Calculated properties

Q: What does HSE06 hybrid DFT give for the complex formed by As on the N site and Li on the Ga site in wurtzite GaN (#186) (charge +1, spin 1/2, about C1 symmetry, nucleus: Ga with 4 N at 1.90 to 1.97 Å, 3.22 Å from the atom with the most spin) (remark: a lower, rearranged state exists; the isotropic part lacks core polarization)?
A: The ⁶⁹Ga isotropic hyperfine coupling is -23.5 MHz and the anisotropic part (A∥ − a_iso)/2 of the ⁶⁹Ga hyperfine interaction is -0.56 MHz.

Q: What does PBEsol on HSE06 geometries give for Au on the Ga site in beta-Ga₂O₃ (#12) (charge +1, spin 1/2, on the Ga site with 6 O at a mean 2.00 Å, about C1 symmetry, nucleus: Ga with 6 O at 1.91 to 2.15 Å, 3.13 Å from the atom with the most spin) (remark: the isotropic part lacks core polarization)?
A: The ⁶⁹Ga isotropic hyperfine coupling is -29.7 MHz and the anisotropic part (A∥ − a_iso)/2 of the ⁶⁹Ga hyperfine interaction is 1.07 MHz.